Calculated properties

Crystal & System & Method & Remark & Result \\
\hline
amorphous In-Ga mixed oxide with a molar In-to-Ga ratio of 2:1 & O atom (bonded to 2 In and 2 Ga at 1.92 to 2.17 Å), quenched structure 4, no defects & HSE06 on r2SCAN geometries & such values missed their lab check; a learned potential made the glass & nuclear quadrupole coupling constant C_Q of ¹⁷O -2.43 MHz \\
In-Ga-Zn oxide (amorphous, 2:1:1 metal atomic ratio) & O atom (bonded to 3 In and 1 Ga; 2.61 Å from the defect) at an O vacancy holding one H (charge -1; as H on metal; the missing O was bonded to 3 In and 1 Zn; nearest metals In at 1.8 Å, In at 2.1 Å, Zn at 2.2 Å, In at 2.3 Å and Ga at 3.2 Å) & DFT (r2SCAN) & such values missed their lab check; a learned potential made the glass; it may ionize in a larger cell; metals trap two of the electrons, and in HSE06 such forms are almost never as stable as charge +1 & nuclear quadrupole coupling constant C_Q of ¹⁷O -1.96 MHz; η$_Q$ 0.71 \\
amorphous In-Zn mixed oxide with a molar In-to-Zn ratio of 1:3 & O atom (bonded to 1 In and 3 Zn; 2.02 Å from the defect) at interstitial H (charge +1; as a hydroxyl; nearest metals Zn at 2.2 Å, Zn at 2.3 Å, Zn at 2.5 Å, Zn at 2.7 Å and Zn at 2.7 Å) & HSE06 on r2SCAN geometries & such values missed their lab check; a learned potential made the glass & nuclear quadrupole coupling constant C_Q of ¹⁷O -2.28 MHz \\
amorphous In-Zn mixed oxide with a molar In-to-Zn ratio of 1:5 & O atom (bonded to 1 In and 3 Zn; 2.97 Å from the defect) at an O vacancy with one H 4.0 Å away (charge -1; as H on metal; the missing O was bonded to 4 Zn; the metals nearest to the vacant site are In at 1.9 Å, Zn at 2.0 Å, Zn at 2.0 Å, Zn at 2.0 Å and In at 3.2 Å) & LAK on r2SCAN geometries & such values missed their lab check; a learned potential made the glass; it may ionize in a larger cell; metals trap two of the electrons, and in HSE06 such forms are almost never as stable as charge +1 & nuclear quadrupole coupling constant C_Q of ¹⁷O -2.94 MHz \\
In-Ga-Zn oxide (amorphous, 1:1:2 metal atomic ratio) & O atom (bonded to 1 In and 3 Zn; 3.50 Å from the defect) at an O vacancy holding two H (charge 0; as two H on metals; the missing O was bonded to 2 In and 2 Zn; nearest metals Zn at 1.8 Å, In at 2.2 Å, In at 2.4 Å, Zn at 2.6 Å and Ga at 3.3 Å) & HSE06 on r2SCAN geometries & such values missed their lab check; a learned potential made the glass & nuclear quadrupole coupling constant C_Q of ¹⁷O 3.33 MHz \\
amorphous Ga-Zn oxide (Ga:Zn = 1:5) & O atom (bonded to 4 Zn; 3.28 Å from the defect) at interstitial H (charge -1; as a hydroxyl; nearest metals Zn at 2.2 Å, Zn at 2.4 Å, Zn at 2.4 Å, Zn at 2.4 Å and Zn at 2.8 Å) & HSE06 on r2SCAN geometries & such values missed their lab check; a learned potential made the glass; it may ionize in a larger cell; metals trap two of the electrons, and in HSE06 such forms are almost never as stable as charge +1; includes a lasting rearrangement of the glass & nuclear quadrupole coupling constant C_Q of ¹⁷O -2.39 MHz \\
In-Ga-Zn oxide (amorphous, 3:2:1 metal atomic ratio) & O atom (bonded to 4 In; 3.26 Å from the defect) at an O vacancy with one H 2.4 Å away (charge -1; as H on metal; the missing O was bonded to 1 In, 1 Ga and 2 Zn; the metals nearest to the vacant site are In at 1.7 Å, In at 1.9 Å, Ga at 2.5 Å, In at 2.5 Å and In at 3.4 Å) & LAK on r2SCAN geometries & such values missed their lab check; a learned potential made the glass; it may ionize in a larger cell; metals trap two of the electrons, and in HSE06 such forms are almost never as stable as charge +1 & nuclear quadrupole coupling constant C_Q of ¹⁷O -1.70 MHz \\
In-Ga-Zn oxide (amorphous, 1:1:4 metal atomic ratio) & O atom (bonded to 1 Ga and 3 Zn; 3.51 Å from the defect) at interstitial H (charge -1; as H on metal; nearest metals Zn at 1.8 Å, Ga at 1.8 Å, Zn at 2.2 Å, Zn at 2.5 Å and Zn at 2.7 Å) & LAK on r2SCAN geometries & such values missed their lab check; a learned potential made the glass; usually not the lowest form at this charge & nuclear quadrupole coupling constant C_Q of ¹⁷O 2.49 MHz \\
In-Ga-Zn oxide (amorphous, 1:3:6 metal atomic ratio) & O atom (bonded to 1 Ga and 3 Zn; 3.91 Å from the defect) at interstitial H (charge +1; as a hydroxyl; nearest metals Ga at 2.4 Å, Ga at 2.5 Å, Zn at 2.8 Å, In at 3.4 Å and Zn at 3.5 Å) & DFT (r2SCAN) & such values missed their lab check; a learned potential made the glass & nuclear quadrupole coupling constant C_Q of ¹⁷O 2.93 MHz; η$_Q$ 0.66 \\
amorphous InGaZnO4 (cooled at 3 K/ps) & O atom (bonded to 1 In, 1 Ga and 2 Zn; 3.57 Å from the defect) at interstitial H (charge +1; as a hydroxyl; nearest metals Ga at 2.4 Å, Zn at 2.5 Å, In at 2.9 Å, Zn at 3.0 Å and Ga at 3.3 Å) & HSE06 on r2SCAN geometries & such values missed their lab check; a learned potential made the glass & nuclear quadrupole coupling constant C_Q of ¹⁷O 3.54 MHz \\
In-Ga-Zn oxide (amorphous, 1:4:1 metal atomic ratio) & O atom (bonded to 3 Ga; 2.66 Å from the defect) at an O vacancy (charge 0; the missing O was bonded to 3 Ga; nearest metals Ga at 1.4 Å, Ga at 1.7 Å, Ga at 2.0 Å, Ga at 3.3 Å and Ga at 3.7 Å) & HSE06 on r2SCAN geometries & such values missed their lab check; a learned potential made the glass; includes a lasting rearrangement of the glass & nuclear quadrupole coupling constant C_Q of ¹⁷O 6.53 MHz \\
amorphous Ga-Zn mixed oxide with a molar Ga-to-Zn ratio of 1:1 & O atom (bonded to 1 Ga and 2 Zn; 3.36 Å from the defect) at an O vacancy (charge 0; the missing O was bonded to 2 Ga and 1 Zn; nearest metals Zn at 1.5 Å, Ga at 1.6 Å, Ga at 2.5 Å, Zn at 3.0 Å and Ga at 3.3 Å) & DFT (r2SCAN) & such values missed their lab check; a learned potential made the glass & nuclear quadrupole coupling constant C_Q of ¹⁷O 5.60 MHz; η$_Q$ 0.33 \\
amorphous Ga-Zn mixed oxide with a molar Ga-to-Zn ratio of 1:2 & O atom (bonded to 1 Ga and 2 Zn; 2.67 Å from the defect) at an O vacancy holding one H (charge -1; as H on metal; the missing O was bonded to 1 Ga and 2 Zn; nearest metals Zn at 1.4 Å, Ga at 1.6 Å, Zn at 2.3 Å, Zn at 3.2 Å and Zn at 3.3 Å) & HSE06 on r2SCAN geometries & such values missed their lab check; a learned potential made the glass; metals trap two of the electrons, and in HSE06 such forms are almost never as stable as charge +1 & nuclear quadrupole coupling constant C_Q of ¹⁷O 5.05 MHz \\
amorphous In-Ga mixed oxide with a molar In-to-Ga ratio of 1:2 & O atom (bonded to 1 In and 2 Ga; 3.63 Å from the defect) at interstitial H (charge +1; as a hydroxyl; nearest metals Ga at 2.5 Å, Ga at 2.7 Å, Ga at 2.7 Å, In at 2.7 Å and Ga at 3.3 Å) & DFT (r2SCAN) & such values missed their lab check; a learned potential made the glass & nuclear quadrupole coupling constant C_Q of ¹⁷O 4.21 MHz; η$_Q$ 0.51 \\
In-Ga-Zn oxide (amorphous, 4:1:1 metal atomic ratio) & O atom (bonded to 3 In; to 4 In without the defect; 3.24 Å from the defect) at an O vacancy with one H 3.5 Å away (charge -1; as H on metal; the missing O was bonded to 2 In and 1 Ga; the metals nearest to the vacant site are In at 1.7 Å, In at 1.8 Å, In at 2.1 Å, In at 3.0 Å and In at 3.6 Å) & DFT (r2SCAN) & such values missed their lab check; a learned potential made the glass; it may ionize in a larger cell; metals trap two of the electrons, and in HSE06 such forms are almost never as stable as charge +1 & nuclear quadrupole coupling constant C_Q of ¹⁷O 4.45 MHz; η$_Q$ 0.21 \\
amorphous In-Ga oxide (In:Ga = 1:5) & O atom (bonded to 3 Ga; 2.98 Å from the defect) at an O vacancy holding two H (charge +2; as one H on metal and a hydroxyl; the missing O was bonded to 1 In and 2 Ga; nearest metals Ga at 1.8 Å, Ga at 1.9 Å, In at 2.5 Å, Ga at 3.2 Å and Ga at 3.6 Å) & HSE06 on r2SCAN geometries & such values missed their lab check; a learned potential made the glass; the sign means little, as η is near 1 & nuclear quadrupole coupling constant C_Q of ¹⁷O -5.04 MHz \\